DFT results

Formula & System & Functional & Remark & s-channel spin population in the atom's projector augmented-wave sphere [electrons] & Atomic p spin population (PAW sphere) [electrons] & on-site d spin population (PAW sphere) [electrons] \\
\hline
amorphous InGaZnO4 & Ga atom (neighbours O at 1.84, 1.84 and 1.88 Å; nearest metal Zn at 2.93 Å; 1.91 Å from the defect) with the most spin in its sphere at an O vacancy (charge +1; the missing O was bonded to 1 In, 1 Ga and 2 Zn; nearest metals Ga at 1.9 Å, Zn at 2.3 Å, In at 2.4 Å, Zn at 2.4 Å and In at 3.6 Å) & HSE06 on r2SCAN geometries & a learned potential made the glass; it may ionize in a larger cell; this form is never the stable one in HSE06 & 0.127 & 0.113 & 0.006 \\
amorphous In-Ga-Zn oxide (In:Ga:Zn = 3:2:1) & In atom (neighbours O at 2.05, 2.13, 2.13, 2.19 and 2.22 Å; nearest metal In at 3.06 Å; 4.76 Å from the defect) at an O vacancy (charge +1; the missing O was bonded to 1 In and 2 Ga; nearest metals In at 2.1 Å, Ga at 2.2 Å, Ga at 2.4 Å, Ga at 3.2 Å and In at 3.8 Å) & HSE06 on r2SCAN geometries & a learned potential made the glass; this form is never the stable one in HSE06 & 0.002 & 0.001 & 0.000 \\